Calculated properties

At the BEEF-vdW on rev-vdW-DF2 geometries level, an ordered monolayer of the amine C6H7N (R-NH2 → RNH2*, R = phenyl) on bare (111)-oriented nickel surface (grafting density 3.21 molecules/nm², 1 per simulation cell) (remark: not checked against measurements; uncertain by about 0.2 μB) shows a change in the ferromagnetic slab's spin moment on coating of -0.2 μB per molecule.

According to r2SCAN+rVV10 on rev-vdW-DF2 geometries, an ordered monolayer of the phosphonic acid C12H11O3P (R-PO(OH)2 → RPO3H* + ½ H2, R = biphenyl-4-yl) on bare (0001)-oriented cobalt surface (grafting density 3.81 molecules/nm², 2 per simulation cell) (remark: not checked against measurements; uncertain by about 0.2 μB) has a change in the ferromagnetic slab's spin moment on coating of 0.4 μB per molecule.